Simulation summary

[r²SCAN on HSE06 geometries] monoclinic HfO2 in P21/c, La on Hf's site next to W on Hf's site, charge -1, spin 1, about C1 symmetry, nucleus: Hf with 7 O at 2.05 to 2.26 Å, 3.4 Å from the atom with the most spin: net spin on the atom (in its Voronoi cell) = 0.006 electrons